Simulation summary

We ran DFT-PBEsol on trigonal O6Os2Sr in #162 and found that its formation energy from the elements is -1.5 eV per atom.